{"formula": "the gas-phase protolysis SiH4 + HCl → SiH3Cl + H2", "xc": "ωB97M-V//ωB97X-D3(BJ)", "remark": "this method missed its lab check on activation energies", "activation enthalpy at 298 K (from separated reactants, singlet path) [kJ/mol]": 155.3}
{"formula": "gas-phase reaction SbBr3 + H2O → SbBr2(OH) + HBr", "xc": "PBE0-D3(BJ)", "remark": "not checked against measurements; the saddle lies below the separated products; the barrier from the reactants' complex may be much higher", "activation enthalpy at 298 K (one step, from separated reactants) [kJ/mol]": 44.3, "activation entropy at 298 K and 1 bar (one step, from separated reactants) [J/(mol K)]": -139}